Calculated properties

silicon, complex of a substitutional Zn impurity and a substitutional Al impurity (ZnSi–AlSi), charge 0, spin 1/2, about Cs symmetry, nucleus: Si with 1 Zn at 2.32 Å and 3 Si at 2.33 to 2.36 Å, 4.06 Å from the atom with the most spin | PBEsol on HSE06 geometries (remark: the cell is far too small for this state; rough, as it's sensitive to the k-mesh; the isotropic part lacks core polarization) | ²⁹Si Fermi contact term: 5.40 MHz | ²⁹Si anisotropic hyperfine parameter b (with A∥ = a + 2b): -1.28 MHz
4H-silicon carbide, Si monovacancy (VSi), 4H polytype, charge -3, spin 1/2, on the quasi-cubic site of Si, about Cs symmetry, nucleus: Si with 4 C at 1.84 to 1.90 Å, 1.84 Å from the atom with the most spin | DD-PBE0 on HSE06 geometries (remark: the isotropic part lacks core polarization) | ²⁹Si Fermi contact term: 27.3 MHz | ²⁹Si anisotropic hyperfine parameter b (with A∥ = a + 2b): 0.83 MHz
β-Si3N4 in P63/m, Fe on Si's site, charge -1, spin 5/2, about Cs symmetry, nucleus: Si with 4 N at 1.68 to 1.75 Å, 3.05 Å from the atom with the most spin, mean of 2 alike | DD-PBE0 on HSE06 geometries (remark: the isotropic part lacks core polarization) | ²⁹Si Fermi contact term: -3.11 MHz | ²⁹Si anisotropic hyperfine parameter b (with A∥ = a + 2b): -0.58 MHz